DFT results

(110)-oriented Ca2Mg3La surface (space group No. 123), t_film = 11.0 Å
functional: MS-PBEl
E_vac − EF: 2.90 eV

(010)-oriented ordered Ga0.2Al0.8P0.8As0.2 surface (space group No. 8), t_film = 5.8 Å
functional: WC
calculated direct band gap: 0.540 eV

Mg15ReP8N24 (space group No. 1)
functional: HSE06
a-axis length: 7.351 Å
unit-cell parameter b: 7.368 Å
cell parameter along the c axis: 9.734 Å

La3IrNi2Sn3 (space group No. 157)
functional: optB88-vdW
electronic density of states near the Fermi level (within about 0.4 eV): 0.529 states/eV per atom

(110)-oriented Zr4Al surface (space group No. 87), t_film = 9.9 Å
functional: HSE06
calculated electronic band gap: 0.00 eV

Sr6Ga5N (space group No. 167), neutral missing Sr atom (VSr), 24-atom supercell
functional: r2SCAN
largest atomic shift in the host crystal: 0.347 Å

ScZrPd4Ga2 (space group No. 187), Pt substituting for Pd (PtPd) (next to 3 Ga, 4 Pd, 3 Sc and 1 Zr), substitution level 1/16
functional: PBEsol
electronic density of states near the Fermi level (within about 0.4 eV): 0.553 states/eV per atom

Mg3RhPt2 (space group P-3m1), Cd substituting for Mg (next to 4 Pt and 4 Rh), 1 in 24
functional: PET-OMat-S (machine-learned potential)
substitutional energy: 1.03 eV

Zr5C3N2 (space group No. 166), neutral H in an interstitial position (H_i), 40-atom cell, μi = μi(pure element)
functional: r2SCAN
E_form: 1.14 eV

ordered MoVS3.5Te0.5 (space group No. 156), neutral missing Mo atom (Va_Mo) (6-fold site), 36-atom supercell
functional: r2SCAN+D3(BJ)
mean outward relaxation of the nearest neighbours around the defect: 0.026 Å
largest atomic shift in the host crystal: 0.335 Å

MnC2O6 (space group No. 148)
functional: HISS
remark: doubtful
hole effective mass mh* harmonically averaged over directions: 2.141 m0

CaSb (space group No. 194), neutral missing Sb atom (VSb), 32-atom supercell
functional: HSE06
calculated E_LUMO − E_HOMO: 0.000 eV

Zr2PtGe2 (space group No. 12)
functional: LDA
electronic density of states near the Fermi level (within about 0.4 eV): 0.483 states/eV per atom

(010)-oriented HfRuSi surface (space group No. 62), t_film = 6.1 Å
functional: HSE06
calculated electronic band gap: 0.00 eV

BaV2F6 (space group No. 162), neutral H in an interstitial position (H_i), 27-atom supercell
functional: PBEsol
remark: not the ground state
total magnetization of the cell: 17 μB
largest single-site spin moment (m_max): 2.255 μB

Bi2Ti2O7 (space group C2/m)
functional: PBEsol
shear sound speed (polycrystalline): 1.890 km s⁻¹
ΘD (elastic): 257.0 K

Zr2Co12P7 (space group P-6)
functional: PBEsol+DMFT
maximum long-time d-shell magnetic moment in the paramagnetic phase: 0.398 μB
highest instantaneous on-site magnetic moment of the d electrons: 1.430 μB

SrAgTeF (space group No. 129)
functional: PET-MAD-S 1.6+D3(BJ) (machine-learned potential)
E_f: -2.20 eV per atom

KCaBr3 (space group No. 148), neutral missing Br atom (VBr), 30-atom supercell
functional: r2SCAN
total magnetization of the cell: 1 μB
largest single-site spin moment (m_max): 0.052 μB

HfCrFeAl (space group No. 216)
functional: MACE-MPA-0 (machine-learned potential)
modulus of rigidity (Hill average): 85.06 GPa
Hill Young's modulus EH: 211.4 GPa
elastic stiffness c11: 226.1 GPa
elastic stiffness c12: 92.59 GPa
elastic stiffness c44: 100.0 GPa
VRH Poisson's ratio: 0.243

Ni3GeS4 (space group No. 121), Cr substituting for Ni (CrNi) (site 1 of 2), substitution level 1/12
functional: BEEF-vdW
electronic density of states near the Fermi level (within about 0.4 eV): 0.757 states/eV per atom
degree of spin polarisation around EF: 6.22 %
largest single-site spin moment (m_max): 2.691 μB

Na3PuO4 (space group Fmmm), neutral Na interstitial, 32-atom cell
functional: HSE06
calculated widest band gap in the vicinity of the Fermi level: 0.816 eV
calculated E_LUMO − E_HOMO: 0.579 eV
total magnetization of the cell: 13 μB
largest single-site spin moment (m_max): 3.765 μB

C7NH3S (space group No. 1)
functional: optB88-vdW
remark: doubtful: it includes the strain energy of another functional's geometry
E_f: 0.01 eV per atom

Mg2Zn2SiGeO8 (space group Cm)
functional: r2SCAN
MgZnSiO4–MgZnGeO4 mixing energy (Cm endmembers as reference): 0.809 meV/atom

CrSb3S8 (space group No. 166)
functional: rev-vdW-DF2
electronic density of states near the Fermi level (within about 0.4 eV): 0.298 states/eV per atom
degree of spin polarisation around EF: -10.37 %
largest single-site spin moment (m_max): 2.053 μB

RuRh4Pt4 (space group I4/mmm), (100) surface, 8.2 Å film
functional: PBEsol
E_vac − EF: 4.93 eV

Ba4AsSe2 (space group No. 63), Al substituting for As (AlAs), 25% Al-doped
functional: r2SCAN+D3(BJ)-ATM+SOC
electronic density of states near the Fermi level (within about 0.4 eV): 0.539 states/eV per atom

GaB2 (space group No. 191)
functional: PBEsol
cell volume per atom: 9.3 Å³ per atom

RuRh2Pt (space group I4/mmm), Zn substituting for Pt, 20% Zn
functional: r2SCAN
a-axis length: 3.817 Å
cell parameter along the c axis: 7.648 Å
avg. dopant–NN distance (12 neighbors): 2.683 Å
change in average atomic volume: -0.646 %

(101)-oriented BaMg2Bi2 surface (space group No. 139), t_film = 13.2 Å
functional: r2SCAN
ionization potential (IP): 4.46 eV

TiPtS4 (space group P-3m1), N substituting for S (next to 3 Ti), 1 in 16
functional: vdW-DF2
remark: doubtful: it includes the strain energy of another functional's geometry
substitutional energy: 1.26 eV

(11-20)-oriented Pt2PdGe4 surface (space group No. 166), t_film = 7.9 Å
functional: MS-PBEl
E_vac − EF: 4.63 eV